1. orthorhombic MgN2Si in Pna21, No. 33, under biaxial strain of -1% in the (100) plane: PBEsol m_e* 0.36 mₑ
2. YSc3InN5 in R3m: PBEsol m_e* 0.34 mₑ
3. ordered Mg0.5Cd0.5S in R-3m, No. 166, (0001) plane strained biaxially by +1.5%, remaining dimensions unchanged: PBEsol m_e* 0.28 mₑ
4. ordered Sc0.8In0.2N in R-3m, No. 166, under biaxial strain of +2% in the (0001) plane: r2SCAN m_e* 0.43 mₑ
5. GeSi3O8 in C2/m: revTPSS m_e* 0.41 mₑ
6. CdPb6Se2Te5 in R3m: LDA (remark: doubtful: the gap is so narrow that the bands may be inverted) m_e* 0.34 mₑ
7. InGaAl2P4 in Cm, -4.5% biaxial strain in the (001) plane, other dimensions held: PBEsol m_e* 0.32 mₑ
8. AgNbO3 in Pm-3m: r2SCAN m_e* 0.41 mₑ
9. ordered AlTe0.25Se0.25S0.5 in P3m1, No. 156: r2SCAN+D3(BJ) m_e* 0.71 mₑ
10. ordered Sn0.25Si0.75O2 in C2/m, No. 12, under biaxial strain of -2% in the (010) plane: r2SCAN m_e* 0.41 mₑ
11. antiperovskite ClNa3O, under biaxial strain of +1% in the (111) plane: PBEsol+D3(BJ) m_e* 0.35 mₑ
12. BaCO3 in Pnma, No. 62: PBE m_e* 0.59 mₑ
13. Ag3NbS4 in P-43m, No. 215: AM05+U m_e* 1.41 mₑ
14. ordered Cd0.5Mg0.5CS3 in R-3, No. 148, (0001) plane strained biaxially by +1%, remaining dimensions unchanged: r2SCAN m_e* 0.54 mₑ
15. defect chalcopyrite Ga2HgSe4, [001] axis strained uniaxially by -1.5%: PBEsol m_e* 0.10 mₑ
16. ordered Ca0.25Sr0.75O2 in R-3, No. 148: LDA m_e* 1.47 mₑ
17. MgCaZnO3 in P3m1: PBE m_e* 0.30 mₑ
18. InGaAl2O6 in R3: r2SCAN m_e* 0.32 mₑ
19. GeSb2Se2Te2, freestanding sheet: PBEsol m_e* 0.12 mₑ
20. ordered W0.5Mo0.5Se2 in P-6m2, No. 187, under biaxial strain of +0.8% in the (0001) plane: TASK (remark: doubtful) m_e* 0.73 mₑ
21. vacancy-ordered double perovskite Cl6Rb2Sn: PBEsol m_e* 0.48 mₑ
22. ordered TiSi0.5Ge0.5O4 in Immm, No. 71, under biaxial strain of +1.5% in the (001) plane: PBEsol m_e* 0.61 mₑ
23. O8Si3Ti in Cmmm, No. 65: RPBE m_e* 0.63 mₑ
24. ScYSi2O7 in C2: LDA m_e* 1.87 mₑ
25. S4Se3Zn7 in R3m, No. 160, under biaxial strain of -0.8% in the (0001) plane: r2SCAN m_e* 0.17 mₑ
26. BiILaNa in P4/mmm, No. 123: r2SCAN (remark: doubtful: the gap is so narrow that the bands may be inverted) m_e* 0.10 mₑ
27. ordered Mg0.5Zn0.5Se in P3m1, No. 156: vdW-DF-cx m_e* 0.14 mₑ
28. ClO4Tl in F-43m, No. 216, (110) plane strained biaxially by +2.25%, remaining dimensions unchanged: revPBE m_e* 0.85 mₑ
29. ZnSnO2 in P4mm, at 4 GPa: PBE+D3(BJ) m_e* 0.43 mₑ
30. ordered PbGe0.5Si0.5O4 in Cmm2, No. 35: mBJ m_e* 0.19 mₑ
31. CsAlH4 in Cmc21: PBE (remark: doubtful) m_e* 0.99 mₑ
32. O5Ta2 in Pmm2, No. 25, under biaxial strain of +2% in the (100) plane: PBE m_e* 0.58 mₑ